gallium(III) arsenide (GaAs), As interstitial, total spin moment of 0 μB in the +1 charge state and 1 μB in the 0 charge state, with a metastable structure in the 0 charge state / r²SCAN (remark: one vibration describes it poorly; such values missed their lab check) / Huang Rhys factor (charge +1, from the geometry of charge 0) 56 / effective phonon energy (charge +1, along the +1/0 configuration coordinate) 12 meV / effective phonon energy (charge 0, along the +1/0 configuration coordinate) 13 meV / emission width at 0 K (hole capture at charge 0) 0.07 eV
α-aluminium oxide in R-3c, interstitial W atom, net spin moment: 0 μB for charge 0, 1 μB for charge -1 / HISS (remark: a lower electronic state was found; one charge is never the lowest (negative U); one vibration describes it poorly; from an extrapolated curve; such values missed their lab check) / Huang Rhys factor (charge -1, from the geometry of charge 0) 53
monoclinic ZrO2 in P21/c, N on O's site, on the O site with 3 Zr neighbours at a mean 2.09 Å, net spin 0 μB at charge +3 and 1 μB at charge +2, in a metastable form at charge +2 / HSE (remark: one charge is never the lowest (negative U); the spin is unsure; a lower electronic state was found; one vibration describes it poorly; such values missed their lab check) / Huang Rhys factor (charge +3, from the geometry of charge +2) 26 / effective phonon energy (charge +3, along the +3/+2 configuration coordinate) 73 meV / effective phonon energy (charge +2, along the +3/+2 configuration coordinate) 35 meV
low quartz (silicon dioxide), O interstitial next to a Zr substitutional on Si, total spin moment of 1 μB in the -1 charge state and 0 μB in the -2 charge state, with a metastable structure in the -2 charge state / r²SCAN (remark: one vibration describes it poorly; such values missed their lab check) / Huang Rhys factor (charge -1, from the geometry of charge -2) 38 / effective phonon energy (charge -1, along the -1/-2 configuration coordinate) 43 meV / Huang Rhys factor (charge -2, from the geometry of charge -1) 37 / effective phonon energy (charge -2, along the -1/-2 configuration coordinate) 54 meV
IGZO (InGaZnO$_4$) in P2/m, O interstitial next to a Sn substitutional on In, with an ordered cation distribution, In sublattice site surrounded by 6 O at 2.19 Å on average, net spin moment 1 μB when the charge is 0 and 0 μB when it is -1 / HISS (remark: one charge is never the lowest (negative U); it has rearranged away from the named sites; the pair isn't bound at some charges; one vibration describes it poorly; such values missed their lab check) / Huang Rhys factor (charge 0, from the geometry of charge -1) 37 / effective phonon energy (charge 0, along the 0/-1 configuration coordinate) 25 meV / Huang Rhys factor (charge -1, from the geometry of charge 0) 57 / effective phonon energy (charge -1, along the 0/-1 configuration coordinate) 37 meV
HfZrO4 in Pc, vacancy of Hf, net spin 0 μB at charge -2 and 1 μB at charge -3, in a metastable form at charge -3 / HSE (remark: a lower electronic state was found; one charge is never the lowest (negative U); one vibration describes it poorly; from an extrapolated curve; such values missed their lab check) / Huang Rhys factor (charge -3, from the geometry of charge -2) 87
beta-silicon nitride, interstitial H atom next to an Al substitutional on Si, total spin moment of 0 μB in the 0 charge state and 1 μB in the -1 charge state, with a metastable structure in the 0 charge state / DD-r²SCAN (remark: a lower electronic state was found; one charge is never the lowest (negative U); one vibration describes it poorly; such values missed their lab check) / Huang Rhys factor (charge 0, from the geometry of charge -1) 15 / effective phonon energy (charge 0, along the 0/-1 configuration coordinate) 338 meV / effective phonon energy (charge -1, along the 0/-1 configuration coordinate) 61 meV
monoclinic HfO2 in P21/c, C on O's site next to Si on Hf's site, on the O site with 4 Hf neighbours at a mean 2.20 Å, net spin 0 μB at charge 0 and 1 μB at charge -1 / HSE (remark: it has rearranged away from the named sites; one charge is never the lowest (negative U); a lower electronic state was found; one vibration describes it poorly; such values missed their lab check) / Huang Rhys factor (charge 0, from the geometry of charge -1) 40 / effective phonon energy (charge 0, along the 0/-1 configuration coordinate) 49 meV / effective phonon energy (charge -1, along the 0/-1 configuration coordinate) 35 meV
aluminum nitride (AlN), C substitutional on Al, total spin moment of 1 μB in the -2 charge state and 0 μB in the -3 charge state, with a metastable structure in the -3 charge state / HSE (remark: it has rearranged away from the named sites; one charge is never the lowest (negative U); one vibration describes it poorly; such values missed their lab check) / Huang Rhys factor (charge -2, from the geometry of charge -3) 18 / effective phonon energy (charge -2, along the -2/-3 configuration coordinate) 71 meV / Huang Rhys factor (charge -3, from the geometry of charge -2) 35 / effective phonon energy (charge -3, along the -2/-3 configuration coordinate) 49 meV / emission width at 0 K (hole capture at charge -3) 0.43 eV